Simulation summary

DFT-r2SCAN gives TaTi3C2Al2 [Pmm2, no. 25] (lattice parameters set to TaTi3C2Si2 values) a calculated band gap of 0.00 eV. DFT-HSE06 gives La2FeO4 [Fmmm, no. 69] a calculated band gap of 0.00 eV. vdW-DF-C09 gives Y2C electride [R-3m] (+3.38% shear strain between [11-20] and [0001]) a calculated band gap of 0.00 eV. As measured, unstrained Y2C (R-3m) has a band gap of 0 eV (metallic, no gap). DFT-HSE06 predicts that KNdO2 [R-3m] has a calculated band gap of 0.00 eV. HSE06+D3 gives C8H24Al2N2 [P21/c] a calculated band gap of 6.53 eV. DD-r²SCANH gives YSc2GaN4 [Cm, no. 8] a calculated band gap of 1.70 eV. DFT-PBEsol predicts that TbRu4Au [F-43m, no. 216] (lattice parameters set to TbMn4Au values) has a calculated band gap of 0.00 eV. MS1 predicts that AgCu4Mg3Zn [Fmm2] has a calculated band gap of 0.00 eV. HSE06+D3(BJ) gives C10H12P2O4 [P-1] a calculated band gap of 4.85 eV. HSE03 predicts that Pb3SnS4 [C2/c, no. 15] (-1.5% axial strain in the [001] direction) has a calculated band gap of 0.22 eV. DFT-HSE06 gives LaFeO3 [Imma, no. 74] (remark: doubtful) a calculated band gap of 1.82 eV. r²SCAN0 gives Mg3Sn4GeO8 [Pm, no. 6] (pressurized to 4.5 GPa) a calculated band gap of 1.46 eV. DFT-PBEsol gives Ti2GaAl3 [R-3m, no. 166] (lattice parameters set to Hf2GaAl3 values) a calculated band gap of 0.00 eV. DFT-r2SCAN gives CuGa2Te4 [Ama2] a calculated band gap of 0.00 eV. r²SCAN-L predicts that Sc2TaCo [Imm2] (+2% biaxial strain in the (010) plane, other dimensions held) has a calculated band gap of 0.00 eV. HSE12 gives Sc4Mn2Fe2Si3Ge [Pm] (+3% biaxial strain in the (010) plane) a calculated band gap of 0.00 eV.